Simulation summary

DFT-PBEsol gives Be2KBO3F2 [R-3c, #167] a total energy with respect to the R32 structure of 0.000 meV atom⁻¹. DFT-PBE predicts that AlVO3 [Pnma, #62] (remark: doubtful: it includes the strain energy of another functional's geometry) has a total energy with respect to the R32 structure of 69.49 meV atom⁻¹. DFT-PBEsol gives zinc metastannate [R32, #155] (R3 symmetry before relaxation) a total energy with respect to the R32 structure of 0.000 meV atom⁻¹. DFT-r2SCAN gives SnO2 [P6222] (remark: doubtful: it includes the strain energy of another functional's geometry) a total energy with respect to the R32 structure of 5.34 meV atom⁻¹. DFT-PBE gives beta-silver sulfide iodide a total energy with respect to the R32 structure of 39.20 meV atom⁻¹.